Task: estimate the HSE06 ΔSCF on r2SCAN+rVV10 geometries result for a C atom (in C12H33HfN4; bonded to 3 H and N; C-N 1.45 Å; one of 3 alike) of reacted Hf(NEtMe)4 (turned into C12H33HfN4 (with H from the slab, on O)) on OH/NH-terminated β-Si₃N₄(0001) with 6.0 OH nm⁻² and 6.0 NH nm⁻² (adsorbed at a surface density of 0.67 × 10¹⁴ per cm²) (remark: not checked against measurements; the surface is metastable, as it has a lower form; other products may be lower).
Answer: core-level C 1s binding-energy shift (relative to C bonded to 3 H and N in gaseous Hf(NEtMe)4, a mean over 4 such atoms) 0.11 eV

Task: estimate the HSE06 ΔSCF on r2SCAN+rVV10 geometries result for a C atom (in C12H33HfN4; bonded to 2 H, N and C; C-N 1.45 Å, C-C 1.52 Å; one of 3 alike) of reacted Hf(NEtMe)4 (turned into C12H33HfN4 (with H from the slab, on O)) on amorphous HfO2 with 6.7 OH per nm² (coverage 0.42 per nm²) (remark: not checked against measurements; one small patch, and a learned potential made the glass; other products may be lower).
Answer: core-level C 1s binding-energy shift (relative to C bonded to 2 H, N and C in gaseous Hf(NEtMe)4) -0.90 eV

Task: estimate the PBEsol ΔSCF on r2SCAN+rVV10 geometries result for a C atom (in a molecule with no bond to the surface; bonded to O and Ru; one of 3 alike) of intact adsorbed tricarbonyl(2,3-dimethylbutadiene)ruthenium on hydroxyl-covered (0001) face of alpha-Al₂O₃ bearing 15.3 bridged OH groups per square nanometre (adsorbed at a surface density of 0.73 × 10¹⁴ per cm²) (remark: not checked against measurements).
Answer: core-level C 1s binding-energy shift (relative to C bonded to O and Ru in gaseous Ru(dmbd)(CO)3) -1.27 eV

Task: estimate the r2SCAN ΔSCF on r2SCAN+rVV10 geometries result for a C atom (in C5HF6O2; bonded to H and 2 C) of reacted hexafluoroacetylacetone (enol) (split into C5HF6O2 (on Ga and N) and H (on N)) on bare GaN(10-10) (coverage 1.01 per nm²) (remark: not checked against measurements; other products may be lower).
Answer: core-level C 1s binding-energy shift (relative to C bonded to H and 2 C in gaseous Hhfac) -2.41 eV, initial-state part of the C 1s shift (relative to C bonded to H and 2 C in gaseous Hhfac) -0.71 eV and final-state (screening) part of the C 1s shift (relative to C bonded to H and 2 C in gaseous Hhfac) -1.70 eV

Task: estimate the HSE06 ΔSCF on r2SCAN geometries result for the silicon-silicon pair (Si_C–Si_C) in 4H-SiC (P6₃mc) (4H polytype, charge 0, on the C site with 4 Si at 1.89 Å and the C site with 4 Si at 1.88 to 1.90 Å, atom: C with 4 Si at 1.86 to 1.89 Å, 5.4 Å from the defect) (remark: such values missed their lab check).
Answer: core-level C 1s binding-energy shift (relative to the same site in the perfect crystal) -0.13 eV and core-level C 1s binding-energy shift (relative to the mean over C's sites in the perfect crystal) -0.11 eV

Q: What does HSE06 ΔSCF on r2SCAN+rVV10 geometries give for a C atom (in C2H6Al; bonded to 3 H and Al; one of 2 alike) of the adsorbed product of the step Ge-H* + AlMe3 → Ge-AlMe2* + CH4 on Ge(100)-(2×1):H with H–Ge–Ge–H dimers (adsorbed at a surface density of 0.78 × 10¹⁴ per cm²) (remark: not checked against measurements; the product may have lower forms)?
A: The core-level C 1s binding-energy shift (relative to C bonded to 3 H and Al in gaseous AlMe3) is -0.93 eV.

Task: estimate the PBEsol ΔSCF on r2SCAN+rVV10 geometries result for a C atom (bonded to 2 O and C) of intact adsorbed acetic acid on uncovered (100) face of copper (adsorbed at a surface density of 0.99 × 10¹⁴ per cm²) (remark: not checked against measurements).
Answer: core-level C 1s binding-energy shift (relative to C bonded to 2 O and C in gaseous AcOH, after adding the adsorbate-free surface's work function) -2.74 eV

Q: What does PBEsol ΔSCF on r2SCAN+rVV10 geometries give for a C atom (bonded to 3 H and C; one of 8 alike) of intact adsorbed Ta(NtBu)(NEt2)3 on uncovered (110) face of molybdenum (adsorbed at a surface density of 0.65 × 10¹⁴ per cm²) (remark: not checked against measurements; the hole is probably overscreened in this small cell; a charge-transfer final state, so the main line may lie higher)?
A: The core-level C 1s binding-energy shift (relative to C bonded to 3 H and C in gaseous Ta(NtBu)(NEt2)3, a weighted mean over 9 such atoms, after adding the adsorbate-free surface's work function) is 0.13 eV.